Calculated properties

We ran r2SCAN on the point defect Pb_{Al} in monoclinic potassium aluminum oxide (K₃AlO₃) (C2/m) (substitution level 1/4) and found that its substitution energy E_sub is 6.4 eV.
We ran rev-vdW-DF2 on cubic magnesium hafnium nitride (MgHf₃N₄) (Pm3̄m) and found that its density of electronic states g(E) within roughly 0.4 eV on either side of the Fermi level is 0.174 states/eV per atom.
When a 2D sheet of orthorhombic tantalum platinum selenide (TaPtSe₅) (Cmcm) (2-layer) is calculated with LDA, the workfunction is 5.6 eV.
When trigonal Ti₂NbAl₃ intermetallic (P3̄m1) is calculated with PBEsol, the volume per atom is 16 A^3/atom.
When a thin film exposing the (100) face of Co₃Pt₄Ni₂ intermetallic (thickness t ≈ 8 Å (ordered-cell indices), Al substitution at the outermost Pt sites) is calculated with r2SCAN, the calculated energy band gap is 0.0 eV.
When a 2D sheet of monoclinic mercury platinum chloride (HgPtCl₆) (C2/m) (2-layer) is calculated with r²SCAN+D3(BJ), the CBM depth below vacuum is 5.5 eV.
When a neutral Ge-on-Sr antisite in SrGeN2 (I-42d) (32-atom cell, from the pure elements) is calculated with WC (remark: doubtful: it includes the strain energy of another functional's geometry), the formation enthalpy is 4.1 eV.
We ran PBEsol on orthorhombic Pt₅Cu₂Ga intermetallic (Pbam) (remark: without LO-TO splitting) and found that its highest phonon wavenumber at q = 0 (without LO–TO splitting) is 223 cm^-1.
When the neutral point defect Vac_{Ti} in trigonal C₄Mo₂SiTi (P3m1) (supercell of 32 atoms) is calculated with HSE06, the density of electronic states g(E) within roughly 0.4 eV on either side of the Fermi level is 0.223 states/eV per atom.
When the neutral point defect Pd_{Hf} in tetragonal MgHf₂Pd₉ intermetallic (P4/mmm) (vs. pure elements, 24 atoms/cell) is calculated with PBEsol, the formation enthalpy is 4.0 eV.
When a (0 0 1) slab of pyrite-type lead dioxide (Pa3̄) (film 8.1 angstroms in thickness) is calculated with LDA, the CBM depth below vacuum is 7.4 eV.
When the point defect Hf_{Yb} in zircon-type ytterbium orthovanadate (substitution level 1/6) is calculated with r2SCAN (remark: 4f moments left out), the density of electronic states g(E) within roughly 0.4 eV on either side of the Fermi level is 0.324 states/eV per atom, the degree of spin polarisation around EF is 38.76 %, the total spin moment per cell is 0.807 μB and the highest spin moment of any atom is 0.192 μB.